When NHNH(a) → NHN(a) + H(a) on the Rh(100) facet is calculated with rev-vdW-DF2 (remark: this method missed its lab check), the activation barrier relative to the adsorbed reactant is 1.14 eV and the E$_{TS}$ − E(gas-phase reactant) is -1.99 eV.